With r2SCAN, we obtain for Nb4Pt [C2/m, no. 12] an average of the 14 shortest interatomic distances from the Pt site of 3.006 Å.